Calculated properties

An osmium substitutional on gallium in ZB gallium arsenide (in its lowest form at each charge) was studied in DD-r2SCAN (remark: the spin is unsure), where its lowest principal value of the elastic dipole (positive if it expands the crystal) (charge -1, Fermi level at the valence band top) equals -4.4 eV, its middle principal value of the elastic dipole (positive if it expands the crystal) (charge -1, Fermi level at the valence band top) equals 1.6 eV and its highest principal value of the elastic dipole (positive if it expands the crystal) (charge -1, Fermi level at the valence band top) equals 1.6 eV.
Al on Ge's site next to a vacancy of O in alpha-quartz GeO2 [P3121] (in its lowest form at each charge) was studied in DD-r2SCAN (remark: not checked against measurements), where its lowest principal value of the elastic dipole (positive if it expands the crystal) (charge +1, Fermi level at the valence band top) equals -11.6 eV, its middle principal value of the elastic dipole (positive if it expands the crystal) (charge +1, Fermi level at the valence band top) equals -0.1 eV and its highest principal value of the elastic dipole (positive if it expands the crystal) (charge +1, Fermi level at the valence band top) equals 5.0 eV.
Within r2SCAN meta-GGA, a defect pair of a cadmium substitutional on gallium and a fluorine substitutional on nitrogen in α-gallium nitride (in its lowest form at each charge) (remark: not checked against measurements) is found to have a lowest principal value of the elastic dipole (positive if it expands the crystal) (charge -1, Fermi level at the valence band top) of 8.3 eV, a middle principal value of the elastic dipole (positive if it expands the crystal) (charge -1, Fermi level at the valence band top) of 11.7 eV and a highest principal value of the elastic dipole (positive if it expands the crystal) (charge -1, Fermi level at the valence band top) of 23.8 eV.
A defect pair of zinc on a lattice site and chromium at an interstitial site in diamond cubic silicon (in its lowest form at each charge) was studied in r2SCAN meta-GGA, where its lowest principal value of the elastic dipole (positive if it expands the crystal) (charge -1, Fermi level at the valence band top) equals 3.9 eV, its middle principal value of the elastic dipole (positive if it expands the crystal) (charge -1, Fermi level at the valence band top) equals 3.9 eV and its highest principal value of the elastic dipole (positive if it expands the crystal) (charge -1, Fermi level at the valence band top) equals 5.1 eV.
Within HSE06 hybrid DFT, a defect pair of a sulfur substitutional on oxygen and an oxygen vacancy in alpha-quartz silica (in its lowest form at each charge) (remark: not checked against measurements) is found to have a lowest principal value of the elastic dipole (positive if it expands the crystal) (charge 0) of -7.8 eV, a middle principal value of the elastic dipole (positive if it expands the crystal) (charge 0) of 2.3 eV and a highest principal value of the elastic dipole (positive if it expands the crystal) (charge 0) of 11.5 eV.
A defect pair of an aluminum substitutional on hafnium and a tungsten substitutional on hafnium in HfZrO4 (HZO) [#7] (an ordered alloy, in its lowest form at each charge) was studied in DD-r2SCAN (remark: not checked against measurements), where its lowest principal value of the elastic dipole (positive if it expands the crystal) (charge +1, Fermi level at the valence band top) equals -18.5 eV, its middle principal value of the elastic dipole (positive if it expands the crystal) (charge +1, Fermi level at the valence band top) equals -15.3 eV and its highest principal value of the elastic dipole (positive if it expands the crystal) (charge +1, Fermi level at the valence band top) equals -1.2 eV.
Within HSE06 hybrid DFT, a defect pair of a magnesium substitutional on boron and a nitrogen vacancy in zincblende boron nitride (in its lowest form at each charge) (remark: not checked against measurements) is found to have a lowest principal value of the elastic dipole (positive if it expands the crystal) (charge +1, Fermi level at the valence band top) of 11.8 eV, a middle principal value of the elastic dipole (positive if it expands the crystal) (charge +1, Fermi level at the valence band top) of 23.2 eV and a highest principal value of the elastic dipole (positive if it expands the crystal) (charge +1, Fermi level at the valence band top) of 23.2 eV.
Within HSE06 hybrid DFT, palladium at an interstitial site in 3C-silicon carbide (in the lowest form on its migration path) (remark: not checked against measurements) is found to have a lowest principal value of the elastic dipole (positive if it expands the crystal) (charge +1, Fermi level at the valence band top) of 19.7 eV, a middle principal value of the elastic dipole (positive if it expands the crystal) (charge +1, Fermi level at the valence band top) of 23.7 eV and a highest principal value of the elastic dipole (positive if it expands the crystal) (charge +1, Fermi level at the valence band top) of 36.4 eV.